Computed values

Within HSE06, C on Si's site with added H near the interface of SiO2 on 4H-SiC(11-20) (0.9 Å into the 4H-SiC from interface 1) (remark: one site in one model; not checked against measurements) is found to have a binding energy E<sub>b</sub> referenced to an isolated H atom, positive for a bound state, with the defect charge unchanged at +1 of 4.42 eV, a binding energy E<sub>b</sub> referenced to an isolated H atom, positive for a bound state, with the defect charge unchanged at -1 of 3.74 eV, a H binding energy E<sub>b</sub> (vs. free atom, positive = bound, E<sub>F</sub> at the 4H-SiC VBM) of 4.15 eV, a H removal energy referenced to the free atom at E<sub>F</sub> = (E<sub>c</sub> + E<sub>v</sub>)/2 of 4H-SiC (positive if bound) of 2.58 eV and an energy gain on capture of a neutral H atom from vacuum (Fermi level at the 4H-SiC conduction-band minimum, positive if exothermic) of 3.74 eV.
Within r²SCAN, Na on Au's site in AuAl2 (Fm-3m) (rich limits set by the pure elements or spontaneous vacancies, ignoring other compounds) (remark: not checked against measurements) is found to have a solution energy of Na under Au-rich conditions, relative to bulk Na of 4.50 eV and a solution energy of Na under Al-rich conditions, relative to bulk Na of 3.05 eV.
transition state 2 for oxidative attack of aqueous H<sub>2</sub>O<sub>2</sub> on the Si-Ge bond of the SiGe model cluster Si(GeH<sub>3</sub>)(OH)F-GeH<sub>3</sub> (3 further explicit waters, etchant at 1 mol/L, multistep oxidation; at this point: Ge-O forms, Si-Ge breaks, O-O breaks and H transfer) was studied in B3LYP-D4/C-PCM, where its Si(central)–Ge(leaving) bond length equals 2.503 Å and its magnitude of the imaginary vibrational frequency equals 492 cm^-1.
Within RPBE//r2SCAN+rVV10, the reaction HCl(g) → Cl(surface) + 1/2 H2(g) on Cl-covered Au(100) at a coverage of 0.7 Cl atoms/nm², starting from the clean surface (simulation cell with a 1.34 nm² cross-section parallel to the surface) (remark: r2SCAN+rVV10 missed its lab check) is found to have a mean differential reaction energy over the range from zero to this coverage of 0.02 eV.
Within r²SCAN, an O atom (bonded to 1 Ga and 3 Zn; to 1 Ga and 2 Zn without the defect; 3.88 Å from the defect) at interstitial H (charge -1; as H on metal; nearest metals Ga at 1.6 Å, Zn at 1.7 Å, Zn at 2.8 Å, Ga at 3.1 Å and Zn at 3.4 Å) in amorphous Ga-Zn oxide (Ga:Zn = 1:2) (remark: not checked against measurements; a learned potential made the glass; usually not the lowest form at this charge; includes a lasting rearrangement of the glass; without the cell's charged background, about 0.2 eV higher per unit of positive charge; with the core hole its sign may differ) is found to have an O 1s binding energy shift in the initial-state approximation, relative to the O mean in the pristine film of -0.13 eV and an initial-state contribution to the O 1s binding energy shift, referenced to the same atom with no defect present of -0.34 eV.
Within B2GP-PLYP-D3(BJ)//ωB97X-D3(BJ), the gas-phase dissociative ionization e⁻ + SiMe3(SMe) → SiMe3 + SMe⁺ (rearranged) + 2 e⁻ (remark: not checked against measurements) is found to have a thermodynamic threshold energy at 0 K of 11.71 eV.
A hydrogen–nitrogen defect pair (H<sub>i</sub>–N<sub>O</sub>) in α-quartz GeO<sub>2</sub> (minimum-energy configuration at every charge state) was studied in r²SCAN (remark: the supercell may bias an open shell's anisotropy; not checked against measurements), where its rate of change of the formation energy with equibiaxial tensile strain in (001), charge +1, Fermi level at the top of the valence band equals 12 meV/%, its dE_f/dε for uniaxial stress ∥ [100] (ε > 0 in tension, q = +1, E<sub>F</sub> = E<sub>VBM</sub>, min. over orientations) equals -10 meV/% and its maximum strain derivative of the defect formation energy over orientations, uniaxial tension along [100], charge state +1, Fermi level at the VBM equals 14 meV/%.
Within ωB97M-V/SMD//B3LYP-D4, the third intermediate in the aqueous cleavage of the Si-O bond of SiF3-OSiH3 (a cluster model of SiO2) by H2O2 (keeping its O-O bond) (3 further explicit waters, etchant at 1 mol/L, associative path; at this point: adduct) is found to have a Si-O Wiberg bond order (bond to the leaving group) of 0.40, a charge of the central Si in Knizia's intrinsic atomic orbital scheme of 1.96 e and an IAO-derived partial atomic charge on the O being displaced of -0.83 e.